First-principles data

SnSSe (P3m1), sheet, 4 layers | LDA | m_h* (harmonic average over directions): 1.476 m0
Zn4HfSnO8 (F-43m) | r2SCAN (remark: doubtful) | m_h* (harmonic average over directions): 1.864 m0
Mo2S3Te, two-dimensional (2D) nanosheet | r2SCAN (remark: doubtful) | m_h* (harmonic average over directions): 1.593 m0
BaCaSr2Zr4O12 (Imm2) | PBEsol | m_h* (harmonic average over directions): 1.726 m0
CdSnI2Br2 (C2/m) | GLLB-SC | m_h* (harmonic average over directions): 1.038 m0
InGaS2 (P6_3mc) | PBE+D3 | m_h* (harmonic average over directions): 0.309 m0
HfWN2O2 (C2/m) | BLYP | m_h* (harmonic average over directions): 1.804 m0
BiSbSe2Te (R3m), two-dimensional (2D) nanosheet, 1L | r2SCAN+D3(BJ) | m_h* (harmonic average over directions): 0.489 m0